Ga2SeS (space group R3m), sheared by +1.12% between the [1-100] and [0001] axes | PBE0@PBE | calculated smallest valence-to-conduction band gap at the same k-point 2.510 eV
SnGe7Se8 (space group Cm), under uniaxial strain of +2% in the [100] direction, other dimensions fixed | LDA | calculated smallest valence-to-conduction band gap at the same k-point 0.814 eV